Calculations on a Cr-for-Fe substitution (Cr(Fe)) in Fe1 Pd4 [R-3m] (Cr doping level: 25%) with r²SCAN yield a D(E) averaged from about 0.4 eV below to about 0.4 eV above E_F of 1.020 states/eV per atom, a degree of spin polarisation around E_F of -25.96 %, a total spin moment m_s of the cell of 17.45 Bohr magnetons and a largest local magnetic moment (spin contribution) of 3.348 Bohr magnetons. With WC, we obtain for the Mo1 Si6 W2 (001) surface [C222] (6.6 Å thick) a work function Φ of 4.23 eV. With PET-MAD-S 1.6 (machine-learned potential), we obtain for a P-for-C substitution (P(C)) in C3 Ge1 Si4 [P-43m] (substituted fraction x = 1/12) a ΔE_sub of -0.30 eV. Calculations on a neutral Nb vacancy defect (Vac(Nb)) in Nb1 Se4 W1 [P-6m2] (cell size N_atoms = 24) with GFN1-xTB (tight binding) yield a D(E) averaged from about 0.4 eV below to about 0.4 eV above E_F of 0.581 states/eV per atom. With PBE+D3(BJ), we obtain for a film with its surfaces parallel to the (11-20) planes of Ag1 Al1 (~9 Å thick, outermost Al replaced by Ga) (remark: doubtful) a D(E) averaged from about 0.2 eV below to about 0.2 eV above E_F of 0.314 states/eV per atom. Calculations on the Co2 Si2 Zr1 (100) surface [I4/mmm] (7.4 Å thick) with GGA-PBEsol yield a work function Φ of 4.60 eV. Calculations on Ti2Cu [I4/mmm] with DFT-LDA yield a D(E) averaged from about 0.2 eV below to about 0.2 eV above E_F of 0.648 states/eV per atom and a mean Fermi velocity ⟨v_F⟩ of 3.151 10⁵ m/s. Calculations on the Pt1 Se1 Te1 (11-20) surface [P3m1] (5.9 Å thick) with PET-OMAD-S (machine-learned potential) yield a specific surface energy of 0.83 J m⁻².